Computed values

Formula; Method; E_a [eV]; Energy of reaction (Δ_rE) [eV]
F2(HO)Si-OSiH3 + HF + H2O reaction; B3LYP-D4 (PySCF); 0.115; -0.034
the reaction of HF with H3Si-OSiH3; OrbMol (a learned potential, on PBE0 structures); 0.789; -0.204
C2F4 release from H2FSi-CF2CF3; MP2 (PySCF); 2.060; -0.012
COF2 release from H2(H3SiO)Si-OCF3; ωB97M-V (PySCF, def2-TZVPD); 1.378; -0.025
reaction F3Si–OH + HF + HF → products; MP2 (PySCF); 0.044; -0.270
CO2 release from F2(HO)Si-OCOF; OrbMol (a learned potential, on PBE0 structures); 0.936; -0.911
SiO release from H3Si-OSiF; CCSD(T) at the basis limit; 1.844; 1.752
exchange between COF2 and F3Si–OCF3; r2SCAN-D4 (Psi4, basis: jun-cc-pV(Q+d)Z); 1.460; -0.471
CF2 leaving (H3C)(H3SiO)2Si-CF3; CCSD(T) at the basis limit; 1.492; 0.528
C2F4 release from (H3C)3Si-CF2CF3; CCSD(T) at the basis limit; 2.606; 0.156
the reaction of two HF with H3Si-OH; CCSD(T) at the basis limit; 0.151; -0.439
CF3COF release from (H3C)3Si-OCF2CF3; OrbMol (a learned potential, on PBE0 structures); 1.525; 0.074
COF2 leaving H3Si-OCF3; MP2 (PySCF); 1.422; -0.121
the reaction of HF with F2(H3C)Si-OCF3; CCSD(T) at the basis limit; 1.082; -0.441
CH2O release from F(H3C)(H3SiO)Si-OCH2F; MP2 (Psi4); 1.506; 0.010
reaction F(HO)2Si–OSiH3 + HF + HF → products; CCSD(T) at the basis limit; 0.136; -0.132
CH2CHF release from F3Si-CH2CHF2; ωB97M-V (PySCF); 1.260; -0.406
H3Si–OCF3 + HF; OrbMol (a learned potential, on PBE0 structures); 0.972; -0.370
CH2O leaving (H3SiO)3Si-OCH2F; MP2 (PySCF); 1.571; 0.028
H3Si-OH + HF + CH3OH reaction; CCSD(T) at the basis limit; 0.026; -0.439
reaction H2FSi–OSiH3 + HF + HF → products; CCSD(T) at the basis limit; 0.077; -0.149
CF2 leaving H2FSi-CF3; CCSD(T) at the basis limit; 1.287; 0.486